First-principles data

With r2SCAN + spin-orbit coupling, we obtain for holes in Cu2SiSeS2 (Imm2) (remark: The undoped crystal's own electrons and holes change the coefficient by 10 μV/K or more up to 10¹⁹ per cm³ at 600 K and up to 10²⁰ at 900 K, and the second set's often at heavier doping and lower temperature too. Those values, of which some even have their sign reversed, hang on the gap, and on giving electrons and holes the same relaxation time. r2SCAN usually makes a gap too narrow. HSE06 gives these bands a gap of 1.26 eV) an absolute Seebeck coefficient S(T = 600 K) at doping level N = 1e+18 cm⁻³ of 45 uV/K, an absolute Seebeck coefficient S(T = 600 K) at doping level N = 1e+19 cm⁻³ of 419 uV/K, an absolute Seebeck coefficient S(T = 600 K) at doping level N = 1e+20 cm⁻³ of 244 uV/K and an absolute Seebeck coefficient S(T = 600 K) at doping level N = 1e+21 cm⁻³ of 72 uV/K.
With r2SCAN + spin-orbit coupling, we obtain for CB electrons in magnesium zinc telluride (Mg2ZnTe3) (Cc) an absolute Seebeck coefficient S(T = 600 K) at doping level N = 1e+18 cm⁻³ of -378 uV/K, an absolute Seebeck coefficient S(T = 600 K) at doping level N = 1e+19 cm⁻³ of -197 uV/K, an absolute Seebeck coefficient S(T = 600 K) at doping level N = 1e+20 cm⁻³ of -125 uV/K and an absolute Seebeck coefficient S(T = 600 K) at doping level N = 1e+21 cm⁻³ of -94 uV/K.
Calculations on CB electrons in SrPF7 (P-1) with HSE06 + spin-orbit coupling yield an absolute Seebeck coefficient S(T = 600 K) at doping level N = 1e+18 cm⁻³ of -517 uV/K, an absolute Seebeck coefficient S(T = 600 K) at doping level N = 1e+19 cm⁻³ of -320 uV/K and an absolute Seebeck coefficient S(T = 600 K) at doping level N = 1e+20 cm⁻³ of -141 uV/K.
Calculations on holes in weberite-type La3TaO7 (Cmcm) with HSE06 + spin-orbit coupling yield an absolute Seebeck coefficient S(T = 600 K) at doping level N = 1e+18 cm⁻³ of 715 uV/K, an absolute Seebeck coefficient S(T = 600 K) at doping level N = 1e+19 cm⁻³ of 516 uV/K, an absolute Seebeck coefficient S(T = 600 K) at doping level N = 1e+20 cm⁻³ of 319 uV/K and an absolute Seebeck coefficient S(T = 600 K) at doping level N = 1e+21 cm⁻³ of 132 uV/K.
With DFT-HSE06, we obtain for holes in CsSmS2 (P63/mmc) an absolute Seebeck coefficient S(T = 600 K) at doping level N = 1e+18 cm⁻³ of 714 uV/K, an absolute Seebeck coefficient S(T = 600 K) at doping level N = 1e+19 cm⁻³ of 516 uV/K, an absolute Seebeck coefficient S(T = 600 K) at doping level N = 1e+20 cm⁻³ of 319 uV/K and an absolute Seebeck coefficient S(T = 600 K) at doping level N = 1e+21 cm⁻³ of 141 uV/K.
With r2SCAN + spin-orbit coupling, we obtain for CB electrons in normal spinel SnMg2O4 an absolute Seebeck coefficient S(T = 600 K) at doping level N = 1e+18 cm⁻³ of -435 uV/K, an absolute Seebeck coefficient S(T = 600 K) at doping level N = 1e+19 cm⁻³ of -243 uV/K and an absolute Seebeck coefficient S(T = 600 K) at doping level N = 1e+20 cm⁻³ of -88 uV/K.
Calculations on CB electrons in AgBO2 (I-42d) with r2SCAN + spin-orbit coupling yield an absolute Seebeck coefficient S(T = 600 K) at doping level N = 1e+18 cm⁻³ of -491 uV/K, an absolute Seebeck coefficient S(T = 600 K) at doping level N = 1e+19 cm⁻³ of -295 uV/K and an absolute Seebeck coefficient S(T = 600 K) at doping level N = 1e+20 cm⁻³ of -122 uV/K.
With HSE06 + spin-orbit coupling, we obtain for valence-band holes in Zn3O9S2 (P2_1/m) an absolute Seebeck coefficient S(T = 600 K) at doping level N = 1e+18 cm⁻³ of 702 uV/K, an absolute Seebeck coefficient S(T = 600 K) at doping level N = 1e+19 cm⁻³ of 504 uV/K, an absolute Seebeck coefficient S(T = 600 K) at doping level N = 1e+20 cm⁻³ of 307 uV/K and an absolute Seebeck coefficient S(T = 600 K) at doping level N = 1e+21 cm⁻³ of 120 uV/K.